| formula | symmetry | case | theory | result |
|---|---|---|---|---|
| SmRu2Ge2 | I4/mmm, tetragonal | - | r2SCAN | density of states within about 0.2 eV of the Fermi energy 1.083 states/eV per atom; spin polarization ratio near the Fermi energy 54.95 %; largest local magnetic moment (spin contribution) 5.542 μ_B |
| CaRuCuSi2 | I-4m2, tetragonal | - | HSE03 | density of states within about 0.2 eV of the Fermi energy 0.467 states/eV per atom |
| IrPt2B2(100) slab | C2/m, monoclinic | thickness t = 12.1 Å | PBEsol | density of states within about 0.2 eV of the Fermi energy 0.430 states/eV per atom |
| IrCo2Ni2Al5(110) slab | P4mm, tetragonal | thickness t = 8.2 Å | r²SCAN+rVV10 | density of states within about 0.2 eV of the Fermi energy 0.407 states/eV per atom; spin polarization ratio near the Fermi energy 14.96 %; largest local magnetic moment (spin contribution) 1.165 μ_B |